Simulation summary

When Na2Ti2Bi2O (space group I4/mmm) is calculated with r2SCAN, the 2p orbital population per O atom (occupied states) is 5.0 and the occupied O 2p band center relative to the Fermi level is -5.97 eV. We ran r2SCAN on Ru2TaIn (space group P4/mmm) and found that its Fermi-level DOS projected onto Ru 4d orbitals (per eV per Ru atom) is 0.43, its Fermi-level DOS projected onto Ta 5d orbitals (per eV per Ta atom) is 0.13, its Fermi-level DOS projected onto In 5s orbitals (per eV per In atom) is 0.005 and its Fermi-level DOS projected onto In 5p orbitals (per eV per In atom) is 0.035.